a free-standing (101) film of 12 cation layers cut from polar orthorhombic (Pca21) ZrO2, polar axis c, with 3 H2O taken up on each face and 1 × (H⁺ taken off on the positive face and H⁺ added on the negative face) per 37 Å² cell by r2SCAN+rVV10 (remark: not checked against measurements) => mean bond length of OH bound to 2 cations (at the polarization's positive face) 2.29 Å, mean Bader charge of OH bound to 2 cations (at the polarization's positive face) -0.71 e, mean bond length of OH bound to 3 cations (at the polarization's positive face) 2.31 Å, mean Bader charge of OH bound to 3 cations (at the polarization's positive face) -0.70 e, mean bond length of H2O bound to 1 cation (at the polarization's positive face) 2.29 Å, mean Bader charge of H2O bound to 1 cation (at the polarization's positive face) -0.01 e